Computed values

SnPb4Te5 (110) (I4/mmm) by r2SCAN+rVV10 => ionization energy 4.62 eV
Sr3V2O8 (R-3m), face: (0 0 1) by r2SCAN, with faces that a learned potential relaxed and DFT didn't => formation energy of a 5 nm particle, from slabs that a learned potential relaxed and DFT didn't -3.036 eV per atom
Al5Si (Cmmm) by r²SCAN => shear modulus 32 GPa, Young's modulus 86 GPa
Ga2Ca3N4 (110) (C2/c) by r²SCAN => surface energy 1.22 J/m2